{"formula": "GaAl7O12", "sg": "R-3", "xc": "r²SCAN+rVV10", "crystal density [g/cm^3]": 4.35, "E_hull (compound itself excluded from the hull) [meV/atom]": 7, "crystal binding energy relative to isolated atoms [eV/atom]": 6.38}
{"formula": "MgHf3N4", "sg": "Pm-3m", "xc": "r2SCAN", "crystal density [g/cm^3]": 11.36, "E_hull (compound itself excluded from the hull) [meV/atom]": -18, "crystal binding energy relative to isolated atoms [eV/atom]": 6.87, "DOS(EF) [per eV per atom]": 0.14}
{"formula": "Co21Sn2B6", "sg": "Fm-3m", "xc": "r2SCAN", "crystal density [g/cm^3]": 8.80, "E_hull (compound itself excluded from the hull) [meV/atom]": 39, "crystal binding energy relative to isolated atoms [eV/atom]": 5.01, "DOS(EF) [per eV per atom]": 0.93}
{"formula": "Sc₃Te₂S₂", "sg": "C2/m", "xc": "r2SCAN", "crystal density [g/cm^3]": 4.52, "E_hull (compound itself excluded from the hull) [meV/atom]": 51, "crystal binding energy relative to isolated atoms [eV/atom]": 5.01, "DOS(EF) [per eV per atom]": 0.30}